Calculated properties

compound & space group & theory & result \\
\hline
rubidium iron chloride Rb₅Fe₃Cl₁₂ & P1 & r²SCAN+U+rVV10 & D_calc 2.88 g/cm³ \\
rubidium tetrafluoroaluminate & P4/mmm & r²SCAN+rVV10 & D_calc 3.79 g/cm³; energy relative to competing phases 7 meV atom⁻¹; crystal binding energy relative to isolated atoms 5.05 eV/atom \\